Simulation summary

Task: estimate the r2SCAN-D4 result for Mg-MOF-74 with Mn substituted at 3 of the six metal sites and Cl on the linker rings.
Answer: PH3 binding energy 71.2 kJ mol⁻¹, ρ_calc 1.26 g/cm³ and pore limiting diameter 8.5 angstrom

Task: estimate the r2SCAN-D4 result for Zn-MOF-74 with Cd substituted at 3 of the six metal sites and N on the linker rings.
Answer: PH3 binding energy 72.3 kJ mol⁻¹, ρ_calc 1.39 g/cm³, maximum inscribed sphere diameter 11.6 angstrom and pore limiting diameter 10 angstrom

Task: estimate the r2SCAN-D4 result for Mg-MOF-74 with Ni substituted at 2 of the six metal sites and Cl on the linker rings.
Answer: PH3 binding energy 102 kJ mol⁻¹, CO2 binding energy 58.9 kJ mol⁻¹, ρ_calc 1.28 g/cm³ and pore limiting diameter 7.9 angstrom

Task: estimate the DFT code (rVV10) result for Mg MOF-74 with Cd on 3 of six sites and F on its rings.
Answer: PH3 binding energy 83.9 kJ mol⁻¹, CO2 binding energy 52.4 kJ mol⁻¹ and pore limiting diameter 10 angstrom

Task: estimate the DFT code (rVV10) result for Cd MOF-74 with Ca on 3 of six sites and Cl on its rings.
Answer: PH3 binding energy 83.9 kJ mol⁻¹, ρ_calc 1.33 g/cm³ and pore limiting diameter 8.7 angstrom

Task: estimate the r2SCAN-D4 result for Cd-MOF-74 with Mg substituted at 2 of the six metal sites and F on the linker rings.
Answer: PH3 binding energy 82.7 kJ mol⁻¹, CO2 binding energy 50.1 kJ mol⁻¹ and pore limiting diameter 10 angstrom

Q: What does PBE-D3 give for Mg-MOF-74 with Ni substituted at 1 of the six metal sites and H on the linker rings?
A: The PH3 binding energy is 95.2 kJ mol⁻¹, the CO2 binding energy is 43.2 kJ mol⁻¹, the ρ_calc is 0.942 g/cm³ and the pore limiting diameter is 11 angstrom.